Calculated properties

formula & space group & system & functional & result \\
\hline
GeBi₂Sb₂Te₇ & P3̄m1 & +1% equibiaxial strain in (0001) & GLLB-SC & theoretical bandgap 0.5 eV \\
WHf₄C₅ & R3̄m & - & DFT (PBEsol) & volume per atom 12 Å³ per atom \\